Calculated properties

With hybrid DFT (HSE06), we obtain for MgSc4In3 (No. 51) a N(E) within ~0.4 eV of EF of 0.517 states/eV per atom.
Calculations on a neutral gold monovacancy (7-fold site) in SrAu3Sn3 (No. 59) (28-site supercell) with r²SCAN+SOC yield a N(E) within ~0.4 eV of EF of 0.332 states/eV per atom.